Simulation summary

crystal  symmetry  functional  mean atomic volume [Å^3/atom]
Cu₁₁Mg₄Ba₂  P3̄m1, #164  r²SCAN  20.6